DFT results

compound & theory & remark & result \\
\hline
one HCl molecule on free-standing graphene with a six-atom hole (one ring) whose 6 rim atoms are replaced by N & r2SCAN+rVV10 & r2SCAN+rVV10 missed its lab check on the few such cases measured & relative energy of the membrane-crossing TS (free gas + sheet = 0) 0.64 eV; physisorption energy E_phys (negative if exothermic) -0.510 eV; penetration barrier relative to the physisorption minimum 1.15 eV \\
one H2O molecule on free-standing monolayer h-BN with a triangular nine-atom hole (six B and three N) whose 9 rim atoms each carry one H & HSE06-D3(BJ) on r2SCAN+rVV10 geometries & r2SCAN+rVV10 missed its lab check on the few such cases measured; the top lies outside the opening, and another way may avoid it; partly strain, at r2SCAN+rVV10's lattice constant; only a gas that has settled in a well meets a barrier & relative energy of the membrane-crossing TS (free gas + sheet = 0) -0.31 eV \\